Computed values

Crystal; Space group; Case; Method; Result
metacinnabar (mercuric sulfide); -; p-type carriers; HSE06 + SOC; "S at carrier concentration 1e+18 cm⁻³ and T = 600 K 163 uV/K; S at carrier concentration 1e+19 cm⁻³ and T = 600 K 435 uV/K; S at carrier concentration 1e+20 cm⁻³ and T = 600 K 252 uV/K; S at carrier concentration 1e+21 cm⁻³ and T = 600 K 94 uV/K"
Tl2VCl6; I4/mmm; -; r2SCAN+U+rVV10 shifted to the HSE06 gap; "n⊥c (λ = 589 nm) 2.41; RI at 589 nm (along c) 2.50"
BaBi2O6; P-31m; F on O's site, in equilibrium with the phases into which the crystal would decompose; r2SCAN with HSE06 band edges; E_form (EF at midgap) 0.20 eV
Fe3Co2Ga3; R3m, No. 160; -; r2SCAN + SOC; "magnetocrystalline anisotropy K 0.033 MJ/m³; E_MAE 0.0040 meV per magnetic atom"
WMoSeS3; P3m1, No. 156; p-type carriers; HSE06 + SOC; "highest power factor normalised by the relaxation time at 300 K 4.3 ×10¹⁰ W/(m K² s); highest power factor normalised by the relaxation time at 600 K 11 ×10¹⁰ W/(m K² s); highest power factor normalised by the relaxation time at 900 K 23 ×10¹⁰ W/(m K² s)"
Ca8AuSn2; C2/m, No. 12; 197Au nuclear gamma resonance (NGR) spectrum; DFT-r2SCAN; "ΔEQ(Au) -0.56 mm/s; EFG Vzz (Au) -5.29 ×10²¹ V/m²; EFG asymmetry (Au) 0.19"
Sc4C3; I-43d, No. 220; interstitial Sc; DFT-HSE06; "trap level Et − Ev (3+/2+) 0.15 eV; trap depth Ec − Et (3+/2+) 0.86 eV; trap level Et − Ev (2+/+) 0.62 eV; trap depth Ec − Et (2+/+) 0.39 eV"
C10H10Br2Cl4CuN2; C2/c, No. 15; -; r2SCAN+rVV10 shifted to the HSE06 gap; energy at which direct absorption first reaches 10 per micrometre 4.91 eV